Simulation summary

| Compound | System | Functional | Remark | Result |
|---|---|---|---|---|
| initially bare amorphous InGaZnO4, after replacing 1.7 O per nm² by 2 Br each | reaction O(surface) + Br2(g) → 2 Br(surface) + 1/2 O2(g), 1.16 nm² cell | HSE06//r2SCAN+rVV10 | not checked against measurements; one patch of a glass that a learned potential made | mean differential reaction energy over the range from zero to this coverage -1.39 eV |
| fragmentation of gaseous Si(NH<sub>2</sub>) into Si⁻ and NH<sub>2</sub> upon electron attachment | - | r2SCAN-D4//ωB97X-D3(BJ) | not checked against measurements | thermochemical onset at 0 K 2.77 eV |
| two-atom system of uncharged C and Ti in free space | lowest-lying state found, central collision (b = 0), energy in the centre-of-mass frame | scalar-relativistic LDA | not checked against measurements | distance of closest approach at 1000 eV 0.3253 angstrom; distance of closest approach at 3000 eV 0.1981 angstrom |
| clean Si(001)-(2×1) with one As atom in the nearest equivalent top-layer site not bonded to the reaction site | reaction SiH3CH3(g) → SiH2CH3* + H* (dissociative adsorption) at the two atoms of one dimer (bare Si and bare Si), lateral cell area of 2.36 nm² | transition-state theory on rev-vdW-DF2//r2SCAN+rVV10 | r2SCAN+rVV10 missed its lab check on barriers | base-10 logarithm of the per-site rate (s⁻¹, per free site) of barrier crossing from the gas at 1 Torr and 400 °C 2.4; base-10 logarithm of the per-site rate (s⁻¹, per free site) of barrier crossing from the gas at 1 Torr and 600 °C 2.3; base-10 logarithm of the per-site rate (s⁻¹, per free site) of barrier crossing from the gas at 1 Torr and 800 °C 2.3; base-10 logarithm of the per-site rate (s⁻¹, per free site) of barrier crossing from the gas at 1 Torr and 1000 °C 2.3; log₁₀ of the first-order rate constant for reaction from the adsorbed state, in s⁻¹, at 400 °C 9.8; log₁₀ of the first-order rate constant for reaction from the adsorbed state, in s⁻¹, at 600 °C 10.3 |